Computed values

rev-vdW-DF2 gives Cu_6 cluster on Si(100)-(2×1) with H on both dimer atoms, one apiece (lowest form found, unreacted with the surface) (remark: the same calculation in r2SCAN+rVV10 missed its lab check; rests on an intact structure that is metastable against reacting with the surface) an excess energy per atom relative to the bulk metal of 1.11 eV, a cohesive energy per atom of the adsorbed cluster, including its bonding to the surface, vs. free atoms (positive = bound) of 2.49 eV, an energy cost of dividing into two surface-bound clusters with 4 and 2 atoms of 1.02 eV and an energy cost of dividing into two surface-bound clusters with 3 and 3 atoms of 1.55 eV.